First-principles data

* PtLu (Pnma, No. 62): r2SCAN formation energy per atom -1.4 eV per atom; vs experiment: formation enthalpy -236.8 kJ/mol (298 K, high temperature calorimetry)
* Re₂Y₂I (R3̄m, No. 166): r2SCAN+rVV10 formation energy per atom -0.5 eV per atom